Simulation summary

sapphire (Al<sub>2</sub>O<sub>3</sub>), N–vacancy complex (N<sub>O</sub>–V<sub>Al</sub>), charge -3, spin 1/2, about C1 symmetry, nucleus: Al with 1 N at 1.82 Å and 5 O at 1.89 to 2.01 Å, 1.82 Å from the atom with the most spin by PBEsol on HSE06 geometries (remark: the isotropic part lacks core polarization) → ²⁷Al isotropic hyperfine coupling constant -37.1 MHz, ²⁷Al anisotropic hyperfine constant b (A∥ = a + 2b) -0.97 MHz
AlN, C–vacancy complex (C<sub>N</sub>–V<sub>N</sub>), charge +1, spin 1/2, about Cs symmetry, nucleus: Al with 4 N at 1.87 to 1.91 Å, 2.98 Å from the atom with the most spin, mean of 2 alike by DD-PBE0 on HSE06 geometries (remark: rough, as it's sensitive to the k-mesh; the isotropic part lacks core polarization) → ²⁷Al isotropic hyperfine coupling constant 8.74 MHz, ²⁷Al anisotropic hyperfine constant b (A∥ = a + 2b) 0.57 MHz